Calculated properties

[rVV10] SnInTe [R-3m]: cell volume per atom = 37.6 A^3/atom
[GGA-PBEsol] PbSe2 [Pnnm]: cell volume per atom = 30.9 A^3/atom
[MACE-MPA-0 (machine-learned potential)] Cd2Si2P3As [C2]: incompressibility = 75 GPa
[DFT-LDA] BeCu2PbTe4 [I-4]: DOS within ~0.2 eV of EF = 0.306 states/eV per atom
[r²SCAN] BiTaLi2O6 [R3], +1% biaxial strain in the (0001) plane: εzz (z normal to the (0001) plane) = -0.654 %
[HSE03] zinc-blende BeS [F-43m] (remark: doubtful: it includes the strain energy of another functional's geometry): energy difference ΔE with respect to the wurtzite phase = -6.82 meV per atom
[PET-OMAD-S (machine-learned potential)] SnPtZr [F-43m], +3% uniaxial strain along [001]: cell volume per atom = 21.4 A^3/atom
[GGA-PBEsol] CsRb2Cl3 [P-3m1]: c33 = 22.37 GPa, c44 = 12.29 GPa, Poisson's ratio (Voigt–Reuss–Hill average) = 0.290, isotropic aggregate VP = 2.926 km/s, S-wave velocity of the polycrystalline material = 1.590 km/s, Debye temperature (elastic) = 158.6 K
[GLLB-SC] rock-salt MgSe [Fm-3m], -1% uniaxial strain along [111]: theoretical Eg^dir = 4.535 eV [measured: unstrained MgSe (zinc blende, F-43m): band gap 4.05 eV (300 K)]
[SevenNet-0 (machine-learned potential)] CrNb8 [I4/mmm]: cell volume per atom = 17.8 A^3/atom
[GGA-PBEsol] Sn2SeS3 [R-3m], -2.4% biaxial strain in the (0001) plane: lowest optical phonon frequency at Γ (imaginary shown as negative) = 50.31 1/cm
[r²SCAN] Al4InAs4Sb [Imm2]: a = 4.145 angstrom, lattice parameter b = 4.145 angstrom, cell length c = 29.31 angstrom, mass per unit volume = 4.249 g/cc, nearest-neighbor distance averaged over all atoms = 2.510 angstrom
[PET-MAD-S 1.6 (machine-learned potential)] GaPdCaGe [R3m]: Hill-averaged shear modulus GH = 24.93 GPa, Hill-averaged Young's modulus = 66.81 GPa, c11 = 127.6 GPa, c12 = 85.70 GPa, c13 = 37.06 GPa, c33 = 85.57 GPa
[PET-MAD-S 1.6 (machine-learned potential)] BaSrMo2O8 [I-4m2]: incompressibility = 61 GPa
[GGA-PBEsol] MnAl [P4/mmm], at 15 GPa: spin polarization near EF = -83.33 %, largest on-site spin moment = 1.749 μ_B [measured: MnAl (τ, P4/mmm) at ambient pressure: ordered moment 1.94 μB (for Mn)]
[GGA-PBEsol] NbAlO4 [I4_1md]: cell volume per atom = 10.3 A^3/atom
[optB88-vdW] Al6P2AsSb3 [P3m1], -1.5% biaxial strain in the (11-20) plane: cell volume per atom = 25.2 A^3/atom
[HSE] GaInIr2 [P4/mmm]: incompressibility = 222 GPa
[GGA-PBEsol] Ta2NbWO6 [R3]: DOS within ~0.2 eV of EF = 0.593 states/eV per atom
[r2SCAN+rVV10] VZrSe2Te2 [P3m1]: cell volume per atom = 25.9 A^3/atom
[HSE] Ag7Ir [Fm-3m], -1.5% biaxial strain in the (001) plane (remark: without LO-TO splitting): highest phonon wavenumber at q = 0 (without LO–TO splitting) = 183 1/cm
[GGA-PBEsol] hexagonal Y2O3 [P-3m1]: lowest optical phonon frequency at Γ (imaginary shown as negative) = 140.2 1/cm
[HSE] HfMn3P2 [I4mm] (remark: doubtful): c44 = 51.87 GPa, Poisson's ratio (Voigt–Reuss–Hill average) = 0.275, isotropic aggregate VP = 5.071 km/s, S-wave velocity of the polycrystalline material = 2.827 km/s, Debye temperature (elastic) = 375.9 K
[GGA-PBEsol] PdSrF6 [Fm-3m]: Poisson's ratio (Voigt–Reuss–Hill average) = 0.340